At the GGA-PBE level, Ni3Cu5 (space group P2/m) (-0.75% biaxial strain in the (010) plane) shows a longest Ni bond length in the first coordination shell of 2.548 Å and an ε⊥ (normal to the (010) plane) of 0.741 %.
According to GGA-PBEsol, RuNiAl2 (space group Cmmm) (+1% uniaxial strain along [100]) has a longest Ni bond length in the first coordination shell of 3.015 Å and an average Poisson strain of -0.271 %.
At the GGA-PBE level, CoNi7Al8 (space group Pmmm) (-0.5% biaxial strain in the (001) plane) shows a longest Ni bond length in the first coordination shell of 2.507 Å and an ε⊥ (normal to the (001) plane) of 0.694 %.
At the GGA-PBE level, PtNi5 (space group Cmmm) (-1% uniaxial strain along [001]) shows a longest Ni bond length in the first coordination shell of 2.595 Å and an average Poisson strain of 0.377 %.
According to GGA-PBE, Ir3Ni5Ge2Si6 (space group Pm) (-2% biaxial strain in the (001) plane) has a longest Ni bond length in the first coordination shell of 3.027 Å and an ε⊥ (normal to the (001) plane) of 2.226 %.
At the GGA-PBEsol level, Ni3Ag3Sn2 (space group Pmm2) shows a longest Ni bond length in the first coordination shell of 3.023 Å.
According to GGA-PBE, Co2NiSi6 (space group Immm) has a longest Ni bond length in the first coordination shell of 2.350 Å.
According to GGA-PBE, Ni3Cu3Sn2 (space group Amm2) (+2.4% biaxial strain in the (100) plane) has a longest Ni bond length in the first coordination shell of 2.933 Å and an ε⊥ (normal to the (100) plane) of -2.061 %.
According to r²SCAN, Pd2Ni6Ge7Si (space group Pm) (-1% biaxial strain in the (001) plane) has a longest Ni bond length in the first coordination shell of 2.869 Å and an ε⊥ (normal to the (001) plane) of 1.119 %.
According to GGA-PBEsol, AgCu4NiSn2 (space group Amm2) (+0.5% biaxial strain in the (100) plane) has a longest Ni bond length in the first coordination shell of 2.888 Å and an ε⊥ (normal to the (100) plane) of -0.518 %.
According to GGA-PBEsol, NiSi (space group Pmmn) (-2.4% uniaxial strain along [010]) has a longest Ni bond length in the first coordination shell of 2.643 Å and an average Poisson strain of 1.244 %.
According to GGA-PBEsol, MgCo3Ni3Sn6 (space group Cmm2) (+0.8% biaxial strain in the (001) plane) has a longest Ni bond length in the first coordination shell of 2.751 Å and an ε⊥ (normal to the (001) plane) of -0.429 %.